formula  system  theory  remark  result
amorphous SiO2 slab terminated with OH at an areal density of 4.1 nm⁻²  etch step (*O)2Si(OH)2 + H2O(g) + H2O(g) → (*O)Si(OH)3 + *OH + H2O(g) (H2O breaking the Si-O back bond, with a second H2O as the proton's relay; once the site has reacted with 1 H2O), initial d(Si-O) = 1.61, 1.63, 1.63, 1.63 Å at the reacting Si, 1.63 Å bond broken, cell area 1.45 nm²  r2SCAN+rVV10  this method missed its lab check on barriers; a barrierless path may exist; one patch of a glass that a learned potential made; one site of one small amorphous model; the surface is metastable, as it has a lower form  activation barrier relative to the adsorbed reactants 1.38 eV; energy of the transition state with respect to the infinitely separated reactants -0.07 eV; ΔE‡_rev (adsorbed products → TS) 0.85 eV
Ga-site-doped InGaZnO4 (R3m, Hf/(Hf + Ga) = 4 at.%, N_Hf = 4.9×10²⁰ cm⁻³)  Ga and Zn ordered into separate layers, periodic impurities in the neutral charge state, lattice vectors from r2SCAN before doping, SOC off  r2SCAN  not checked against measurements  height of the Fermi level above the conduction band bottom 0.775 eV